compound; symmetry; system; method; remark; result
[1-100] symmetric tilt grain boundary with boundary plane (1 1 -2 12) in hcp Ru; -; -; r²SCAN; this method missed its lab check; "grain-boundary energy γGB 2.084 J m-2; interfacial excess volume per unit area 0.28 Å"
Cl scission step SiCl2OC(CH3)(CHC(CH3)(O))* → SiClOC(CH3)(CHC(CH3)(O))* + Cl* on the Si termination of CoSi2(111); -; -; harmonic transition-state theory on RPBE//rev-vdW-DF2; -; "log10 kf(200 °C) in s⁻¹ 11.5; log10 kf(300 °C) in s⁻¹ 11.7; log10 kf(400 °C) in s⁻¹ 11.9; log10 of the reverse rate constant in s⁻¹ at 300 °C, per site at unit coverages 12.6"
gas-phase reaction AlH2(NH2) → AlH + NH3; -; -; PBE0-D3(BJ); not checked against measurements; "ΔH_298K for the reaction 213.7 kJ/mol; entropy of reaction, ΔS_rxn (T = 298 K, P = 1 bar) 129 J/(mol K)"
borophosphosilicate glass with a 3:2:14 molar ratio of boron to phosphorus to silicon (model composition Si28B6P4O75); -; reaction B-O + NH3 → B-NH2 + H-O of one molecule with one B-O bond, at one 1.36 Å bond picked as typical, with the attacked B bonded to 3 O, and the leaving O to 1 B and 1 Si at an angle of 127° to the bond; transition-state theory on r²SCAN+rVV10; "not checked against measurements; the glass is a bond-switching model; no tunnelling or back reaction"; decadic logarithm of the kinetic prefactor in s⁻¹ with the zero-point vibrational term at 900 °C 13.8
gaseous Al(tBu)2; -; name: bis(tert-butyl)aluminium; CCSD(T)//ωB97X-D3(BJ); -; adiabatic ionization energy 5.90 eV
m-phase ZrO2(010) film between TiN(001) contacts; -; "Zr atom (bonded to 7 O at 2.01 to 2.79 Å and 1 N at 2.64 Å; 2.7 Å into the monoclinic ZrO2(010) from the electrode's outer plane) in a stack"; r²SCAN ΔSCF; "atoms' shifts narrowly missed their lab check; one small model of the interface; the stack has a lower, rebuilt form; the stack's own moments are left out; a final state screened by an electron from the metal, up to 1 eV under the poorly screened one; the oxide's binding energies are probably too high"; Fermi-referenced Zr 3d binding energy of the solid minus the vacuum-referenced value for ZrF4 gas -8.59 eV
zinc blende SiGe; F-43m; substitutional nickel impurity at the silicon site, an ordered alloy, net spin 1 μB at charge +1 and 2 μB at charge 0; HISS; "the same atoms are lower as another defect; the spin is unsure; such values missed their lab check"; "vertical emission energy for radiative capture of an electron by the defect in charge state +1 1.15 eV; optical ionization energy (vertical) for hole detrapping from charge +1 0.20 eV"
gas-phase reaction [CdI2]2 → 2 CdI2; -; -; PBE0-D3(BJ); not checked against measurements; "enthalpy of dissociation at 298 K 84.6 kJ/mol; entropy of reaction, ΔS_rxn (T = 298 K, P = 1 bar) 134 J/(mol K)"
(0001) surface of β-Si3N4 covered by 6.0 NH2 and 6.0 NH per nm²; -; reaction N-H* + SiH3(NSi2H6) → N-SiH2(NSi2H6)* + H2 (first ligand exchange), 1.50 nm² cell; r²SCAN+rVV10; "this method missed its lab check on barriers; includes a rearrangement after desorption"; effective energy barrier including the desorption step (largest climb from any state to any later state) 1.18 eV
interfacial P in the Ru(0001)/Ti-TiN(111) coincidence interface (Ti-terminated TiN); -; one solute atom per 1.01 nm², matched at 16:13 surface cells, rotated by 13.9°, TiN strained by 0.3% and 0.3%; r²SCAN; "not checked against measurements; an idealized interface, with no sites tried inside the TiN; the conductor would break within itself first"; free-surface segregation energy, solute on the TiN fracture surface, referenced to a substitutional site in bulk ruthenium (negative if bound) -2.56 eV
InGaZnO4; P2/m; Fe on Ga's site, Ga and Zn ordered in rows, charge 0, spin 5/2, about Cs symmetry, nucleus: O with 1 Ga at 1.87 Å, 2 Zn at 1.98 Å and 1 Fe at 2.17 Å, 2.17 Å from the atom with the most spin; PBEsol on HSE06 geometries; the sign means little, as η is near 1; nuclear quadrupole coupling constant of ¹⁷O -2.46 MHz
CH3NC(CH3)NCH adsorbed on the Rh(111) surface; -; -; optB88-vdW//rev-vdW-DF2; "the same calculation in rev-vdW-DF2 missed its lab check; some starts fell apart, so it may be short-lived"; ΔE_form with CH4, NH3 and H2 gases as the energy reference 3.56 eV
H-transfer step from adsorbed CH3C(O)2CHC(CH)O to the Mo(110) surface, CH3C(O)2CHC(CH)O* → CH3C(O)2CHC(C)O* + H*; -; -; harmonic transition-state theory on RPBE//rev-vdW-DF2; -; "log10 kf(200 °C) in s⁻¹ 3.6; log10 kf(300 °C) in s⁻¹ 5.3; log10 kf(400 °C) in s⁻¹ 6.5; log10 of the reverse rate constant in s⁻¹ at 300 °C, per site at unit coverages 2.4"
an antiparallel bilayer of MoSi2N4 midway between AbBcBbA BaAcAaB and AbBcBbA CbBaBbC stacking; -; sites lettered from the bottom, anions in capitals; HSE06-D3(BJ) on r²SCAN+rVV10 geometries; "not checked against measurements; sensitive to the layer spacing, which this method didn't relax"; energy relative to AbBcBbA BaAcAaB stacking 47.09 meV per unit cell
CH3CH(CH3)NC(CH3)(O)NCH(CH3)CH3 adsorbed on Co(0001); -; -; rev-vdW-DF2; -; "total net Bader charge summed over the adsorbate atoms -1.31 e; work-function difference between the surface with and without the adsorbate, one adsorbate per 1.33 nm² -1.16 eV; upper end of the adsorbate's harmonic vibrational spectrum 3073 1/cm"
fluorite CaF2; -; pair made of a substitutional oxygen impurity at the fluorine site and the hydrogen interstitial, in its lowest form at each charge; HSE06; "the supercell may bias an open shell's anisotropy; not checked against measurements"; "lowest principal value of the force dipole tensor at defect charge q = +1, Fermi level at the top of the valence band (positive when it dilates the crystal) 0.9 eV; second-largest principal value of the elastic dipole tensor Pij at q = +1 with the Fermi level at the valence band edge (positive sign for expansion) 3.3 eV; largest elastic dipole eigenvalue at charge +1, Fermi energy at the valence-band maximum (positive if the lattice expands) 8.0 eV"
isolated neutral Al–Co diatomic system; -; lowest electronic state found, relative to the separate atoms; scalar-relativistic MP2; "not checked against measurements; far from CCSD(T), as second order isn't enough"; "interatomic potential at 1.2 Å 16.08 eV; interatomic potential at 1.3 Å 8.650 eV; interatomic potential at 1.4 Å 3.846 eV; interatomic potential at 1.5 Å 0.606 eV; interatomic potential at 1.6 Å -1.613 eV"
NHNH adsorbed on N/Ti-terminated TiN(100); -; -; detailed balance with unit sticking on optB88-vdW//rev-vdW-DF2; the same calculation in rev-vdW-DF2 missed its lab check on binding energies; "log10 k_des (s⁻¹) at 200 °C -4.8; log10 k_des (s⁻¹) at 300 °C -1.0; log10 k_des (s⁻¹) at 400 °C 1.6"
W on Ga's site with added F near the interface of amorphous SiO2 on amorphous InGaZnO4 (model 2); -; 4.0 Å into the amorphous InGaZnO4 from interface 1; HSE06; "one site in one model; includes a wider rearrangement of the stack; an unsure charge correction; not checked against measurements"; "Eb (positive if bound) vs. interstitial F 7.0 Å into amorphous InGaZnO4, EF at the valence band maximum of amorphous InGaZnO4 -2.14 eV; Eb (positive if bound) vs. interstitial F 7.0 Å into amorphous InGaZnO4, EF at mid-gap of amorphous InGaZnO4 0.94 eV; binding energy (positive if bound) relative to interstitial F 7.0 Å into the amorphous InGaZnO4, Fermi level at the CBM of amorphous InGaZnO4 0.94 eV"
chlorinated monoclinic HfO2(-111), with 9.2 Cl per nm²; -; reaction Hf(OCH3)3* + Cl* + CH3OH(g) → Hf(OCH3)4* + HCl(g) at a top Hf atom (originally bonded to 4 O and 3 Cl), 1.31 nm² cell; HSE06-D3(BJ)//r²SCAN+rVV10; "not checked against measurements; a state may be metastable; includes the strain of a crowded layer; may include a rearrangement of the surface"; ΔE_uptake of the ligand 0.10 eV
SiO2 on the polar faces of 4H-SiC (model 4); -; model's 3 C atoms bonded to three Si and one C in the 4H-SiC in a stack; PBEsol on HSE06 geometries; "atoms' shifts narrowly missed their lab check; one small model of the interface"; "mean initial-state C 1s binding-energy shift (relative to the mean line inside the 4H-SiC) 0.55 eV; lowest initial-state C 1s binding-energy shift (relative to the mean line inside the 4H-SiC) 0.47 eV; highest initial-state C 1s binding-energy shift (relative to the mean line inside the 4H-SiC) 0.60 eV"
amorphous SiO2 slab bearing 4.1 surface Si-CH3 groups per nm²; -; MoCl5 adsorbed, 1.45 nm² cell, gas at 10 Pa; transition-state theory on optB88-vdW//r²SCAN+rVV10; "not checked against measurements; one patch of a glass that a learned potential made; the slab may have a lower form"; log₁₀ of the equilibrium fractional surface coverage of the undissociated molecule at 250 °C, reactions excluded -6.8
unsupported (0001) nanosheet of 6 cation layers taken from the wurtzite polymorph of AlN (P6_3mc); -; 2×2 cell, with 1 × (N³⁻ added on the positive face and N³⁻ taken off on the negative face) per 33 Å² cell; r²SCAN+rVV10; not checked against measurements; "relaxation of the metal-layer spacing d_1,2 compared with the bulk crystal (first layer on the positive side of the polarization) -0.2 %; relaxation of the metal-layer spacing d_2,3 compared with the bulk crystal (first layer on the positive side of the polarization) 0.0 %; relaxation of the metal-layer spacing d_3,4 compared with the bulk crystal (first layer on the positive side of the polarization) -0.1 %; relaxation of the metal-layer spacing d_4,5 compared with the bulk crystal (first layer on the positive side of the polarization) 0.0 %; relaxation of the metal-layer spacing d_5,6 compared with the bulk crystal (first layer on the positive side of the polarization) -1.1 %"
hexagonal La2O3; P-3m1; oxygen interstitial, charge 0, on the O site with 6 La at 2.73 Å, atom: O with 1 O at 1.46 Å and 4 La at 2.45 to 3.14 Å, part of the defect; r²SCAN ΔSCF; such values missed their lab check; "O 1s core-level shift with respect to the site-averaged pristine bulk value 2.77 eV; initial-state contribution to the O 1s core-level shift relative to the average over O sites in the perfect crystal 2.35 eV; final-state term of the O 1s CLS (referenced to the mean of all O sites in the defect-free bulk) 0.42 eV"
an N dangling bond (backed by two Si) with added H near the interface of SiO2 on Si3N4; -; 5.1 Å into the amorphous Si3N4 from interface 1; HISS; "one site in one model; a lower structure may be missing; not checked against measurements"; E_reaction (passivation, H2 reservoir) at EF = E_midgap of amorphous Si3N4, negative for exothermic -1.77 eV
Al3Y; P63/mmc; 0.2 at.% excess Al; RPBE + transition-state theory with r²SCAN vibrations; "the same calculation in r2SCAN missed its lab check on diffusion in compounds; a lower path may exist"; "local Arrhenius slope −kB ∂ln D/∂(1/T) at 300 °C for net-transport, non-tracer D of whole formula units within the basal plane 3.30 eV; log10[Df.u. (cm² s⁻¹)] for net mass transport, not tracer diffusion, at 100 °C, ⊥ c -46.5; log10[Df.u. (cm² s⁻¹)] for net mass transport, not tracer diffusion, at 300 °C, ⊥ c -30.9; log10[Df.u. (cm² s⁻¹)] for net mass transport, not tracer diffusion, at 400 °C, ⊥ c -26.6"
gaseous SiF3(Me-amd); -; name: (N,N'-dimethylacetamidinato)trifluorosilane; PBE0-D3(BJ)//ωB97X-D3(BJ); "not checked against measurements; the ion is at best metastable; a dipole-bound anion wouldn't show in this basis"; EA (adiabatic) -0.01 eV
N-transfer step from adsorbed CH3N to the Ir(111) surface, CH3N* → CH3* + N*; -; -; harmonic transition-state theory on optB88-vdW//rev-vdW-DF2; the same calculation in rev-vdW-DF2 missed its lab check on barriers; "log10 kf(200 °C) in s⁻¹ -5.0; log10 kf(300 °C) in s⁻¹ -1.8; log10 kf(400 °C) in s⁻¹ 0.5; log10 of the reverse rate constant in s⁻¹ at 300 °C, per site at unit coverages 0.0"
substitutional P on Si sites at the (113) twin boundary in C54 TiSi2; -; 1.4 solute atoms per nm², with a the shortest axis and c the longest; PBEsol; not checked against measurements; segregation energy at the most favourable site relative to the corresponding bulk TiSi2 site, negative if bound -0.20 eV
bare W(110) surface versus a methylated amorphous SiO2 surface used to model SiOCH, with 2.8 Si-CH3 and 1.4 OH per nm²; -; "initial uptake of tetrakis(dimethylamido)hafnium after the inhibitor acetylacetone (enol) (100 Pa; a full layer wherever it stays), precursor at 10 Pa"; transition-state theory on rev-vdW-DF2//r²SCAN+rVV10 (no better than guessing on published processes); "this method missed its lab check on sticking probabilities; first steps on ideal surfaces, not a film's selectivity; one patch of a glass that a learned potential made; the slab may have a lower form; this approach missed its lab check on selectivity; uptake on SiOCH may be too high; uptake on W(110) may be too high"; "log10 of the relative uptake rate on W(110) versus SiOCH at 150 °C -23.7; log10 of the relative uptake rate on W(110) versus SiOCH at 250 °C -21.2; log10 of the relative uptake rate on W(110) versus SiOCH at 350 °C -19.5"
the gas-phase dissociation C2N2⁻ → NCC⁻ + N; -; parent molecule: cyanogen; ωB97M-V//ωB97X-D3(BJ); not checked against measurements; dissociation energy at 0 K 6.18 eV
a-In-Zn-O (cation ratio In:Zn = 1:3); -; "Zn atom (bonded to 4 O; 2.83 Å from the defect) at interstitial H (charge +1; as a hydroxyl; nearest metals Zn at 2.4 Å, Zn at 2.5 Å, Zn at 2.6 Å, In at 2.7 Å and Zn at 2.8 Å)"; HSE06 on r²SCAN geometries; "such values missed their lab check; a learned potential made the glass; includes a lasting rearrangement of the glass"; ⁶⁷Zn NMR quadrupolar coupling parameter C_Q -24.1 MHz